Calculated properties

crystal  symmetry  case  functional  remark  theoretical E_gap [eV]  measured
Pd2YAl  P4/mmm, tetragonal  lattice parameters set to MgYPd2 values  HSEsol  -  0.00  -
CuFeN  P4/nmm, tetragonal  under 12 GPa pressure  r2SCAN+SOC  -  0.00  -
Rb4SiCN4  C2/m, monoclinic  lattice parameters set to K4SiCN4 values  HSE06  -  2.64  -
SnAlNaSe4  I-4, tetragonal  -  SCAN0  -  4.00  -
KRb4H5  R-3m, rhombohedral  -3% (0001) biaxial strain  DSH  -  5.72  -
Ag2SeO4 (silver selenate)  Fddd, orthorhombic  lattice parameters set to Ag2SO4 values  HSE06  -  1.87  -
SnAuAgIn  I-4m2  -  HISS  -  0.00  -
CoFeZr4  I422, tetragonal  -  HSE06  -  0.00  -
Sc2MgSeSTe2  P1, triclinic  -  RS-DDH  -  2.52  -
Sr3SeO6  R-3  -  HSE06  -  4.72  -
AlCd2LiSe4  I-4, tetragonal  under 2 GPa pressure  DD-r2SCANH  -  3.37  -
Zn3Pd2Sc  P4mm, tetragonal  -  HSE03  -  0.00  -
α-mercuric sulfide  -  -3% (10-10) biaxial strain  HSE06+D3(BJ)  -  2.08  unstrained HgS (red HgS, P3121): band gap = 2.1 eV
Al3Cu2Mg  P4/mmm, tetragonal  -  HSE06  -  0.00  -
C6N4 (TCNE)  P21/c, monoclinic  under 1.5 GPa pressure  HSE06+D3(BJ)  -  2.98  -
MgSe (magnesium selenide)  R3m, rhombohedral  uniaxial [1-100] strain of -0.8%  HSE12  -  3.99  unstrained MgSe (zincblende, F-43m): band gap = 4.0 eV
GaSc6YN8  Cmmm, orthorhombic  -  GW (G₀W₀@HSE06)  -  1.40  -
CaMn2NAs  Cmcm  -  SOGGA  -  0.00  -
Zn2Zr2CdMg  Imma, orthorhombic  -  HSEsol  -  0.00  -
B3 magnesium sulphide  -  -  HSE06  -  4.52  -
Cr2RuIr5  I4/mmm  -  LDA  -  0.00  -
Zn5MgS2Te4  P3m1, trigonal  -  PBEsol+D3(BJ)  -  0.46  -
alpha-quartz SiO2  P3221  -  HSE06  -  7.81  band gap = 9.0 eV (quartz, approximate)
Sc2CuO4  P4/ncc  -  HSE06  not the ground state  2.69  -
CuNaC2  P4/mmm, tetragonal  +1% [100] uniaxial strain, lateral dimensions fixed  GW (G₀W₀@r2SCAN)  -  2.08  -
Ca2Au3  P-3m1  on the lattice of Ca2Cu3  PBEsol  -  0.00  -
BaLi2SbP  I4mm, tetragonal  lattice parameters set to Li2BaAsP values  HSE06  -  0.48  -
Mn2InAl  P4/mmm  on the lattice of Mn2InGa  r2SCAN  -  0.00  -
WO3  Pm-3m  +4.5% shear strain between [001] and [110]  HSE06  -  1.71  unstrained WO3 (P21/c): band gap = 2.76 eV
AuSr2As  Fm-3m, cubic  -  PBEsol  -  0.39  -
Pb2SiGe3  Cm, monoclinic  under 6 GPa pressure  AM05  -  0.00  -
H2P2ZrO6  P-3, trigonal  -  r2SCAN  -  5.04  -